Simulation summary

| formula | case | theory | remark | result |
|---|---|---|---|---|
| elementary step SiH2F* → SiHF* + H* on the Si-terminated (210) surface of HfSi (cell with b < c < a) | - | optB88-vdW//rev-vdW-DF2 | the same calculation in rev-vdW-DF2 missed its lab check | activation barrier relative to the adsorbed reactant 0.29 eV |
| AlH2Br* → AlH2* + Br* on W(110) | - | rev-vdW-DF2 | this method missed its lab check | activation barrier relative to the adsorbed reactant 0.40 eV; TS energy vs. gas-phase reactant -3.00 eV |
| the reaction Ir(Me-amd)(CO)2* → Ir(CH3NC(CH3)NCH2)(CO)2* + H* on Ir(111) precovered with 11.2 Al per nm² | 1.61 nm² cell, Me-amd: N,N'-dimethylacetamidinate | RPBE//rev-vdW-DF2 | the surface itself rearranges; an adsorbed state may be short-lived; the barrier may be far too high, as the path may not begin at the reactant's lowest pose; the search may have missed a lower arrangement of the layer; only an estimate, as no saddle converged | activation barrier relative to the adsorbed reactant 1.44 eV |
| dissociation step *RhCl(PF3)2 → *RhCl(PF3) + *PF3 on the (100) facet of Rh | - | rev-vdW-DF2 | this method missed its lab check; a bond is so stretched that an adsorbate may be little more than its pieces; it probably has a faster way to split | activation barrier relative to the adsorbed reactant 0.05 eV |
| the reaction Cu(P(CH3)3)* → Cu* + P(CH3)3* on Al/Cu-terminated η2-CuAl(001) (axes b < c < a) | - | RPBE//rev-vdW-DF2 | - | activation barrier relative to the adsorbed reactant 0.99 eV |
| the reaction Al(Me-amd)(CH3)2* → Al(CH3)2* + Me-amd* on Al/Ru-terminated RuAl(110) | Me-amd: N,N'-dimethylacetamidinate | rev-vdW-DF2 | this method missed its lab check; further bonds break past the saddle | activation barrier relative to the adsorbed reactant 0.10 eV; TS energy vs. gas-phase reactant -1.99 eV |
| surface reaction CH3CCH_ads → CH3CC_ads + H_ads on HfN(100), Hf/N termination | - | rev-vdW-DF2 | this method missed its lab check | activation barrier relative to the adsorbed reactant 0.90 eV; TS energy vs. gas-phase reactant -0.75 eV |
| surface reaction Ti(CH3)Cl2_ads → Ti(CH3)Cl_ads + Cl_ads on Ti5Si3(0001), Si/Ti termination | - | RPBE//rev-vdW-DF2 | the program warned about an electronic state | activation barrier relative to the adsorbed reactant 0.44 eV |
| reaction Ru(CH3)Cp(CO)2* → Ru(CH2)Cp(CO)2* + H* on Ru(0001) precovered with 10.1 O per nm² | in-plane cell area 1.59 nm² | optB88-vdW//rev-vdW-DF2 | the same calculation in rev-vdW-DF2 missed its lab check on clean surfaces' barriers | activation barrier relative to the adsorbed reactant 1.38 eV |
| splitting of surface-bound CH2C(CH2)NH2 into surface-bound CH2C(CH2)NH and one hydrogen adatom on the nickel/silicon-terminated (010) face of NiSi (b the shortest axis, c the longest) | - | RPBE//rev-vdW-DF2 | - | activation barrier relative to the adsorbed reactant 0.99 eV |
| dissociation of adsorbed Al(CH3)3 into adsorbed Al(CH3)2 and CH3 on Al-terminated Al3Ti(110) with 15.0 preadsorbed F atoms per nm² | in-plane cell area 1.4 nm² | optB88-vdW//rev-vdW-DF2 | the same calculation in rev-vdW-DF2 missed its lab check on clean surfaces' barriers; the surface itself rearranges; the layer has a lower arrangement that the search missed; the saddle has no imaginary mode on a rigid slab; may include a further rebuilding of the surface; the saddle is mainly another motion than the bond's breaking | activation barrier relative to the adsorbed reactant 0.57 eV |
| the reaction Al(CH3CH(CH2)CH3)(acac)* → Al(CH3CH(CH2)CH3)* + acac* on Al-terminated NiAl(100) | acac: acetylacetonate | RPBE//rev-vdW-DF2 | - | activation barrier relative to the adsorbed reactant 0.73 eV |
| CCHCH2CHCCHCH2CO* → CCHCH2CHCCHCHCO* + H* on Pt(111) | - | optB88-vdW//rev-vdW-DF2 | the same calculation in rev-vdW-DF2 missed its lab check | activation barrier relative to the adsorbed reactant 0.96 eV |
| the reaction Mo(CH2CHCH2)4* → Mo(CH2CHCH2)3(CH2CHCH)* + H* on Mo(110) precovered with 2.9 CH2CHCH2 per nm² | 1.75 nm² cell | rev-vdW-DF2 | this method missed its lab check on clean surfaces' barriers; the layer rearranges into a higher form than its reference, and a lower one may exist; the search may have missed a lower arrangement of the layer; a lower path may have been missed | activation barrier relative to the adsorbed reactant 0.67 eV |
| CH3CHC(ads) → CH2CHC(ads) + H(ads) on Si-terminated Mo5Si3(110) | - | optB88-vdW//rev-vdW-DF2 | the same calculation in rev-vdW-DF2 missed its lab check | activation barrier relative to the adsorbed reactant 1.14 eV |
| AlH3* → AlH2* + H* on D0₂₃-ZrAl3(110), Al-terminated | - | rev-vdW-DF2 | this method missed its lab check | activation barrier relative to the adsorbed reactant 0.35 eV; TS energy vs. gas-phase reactant -1.84 eV |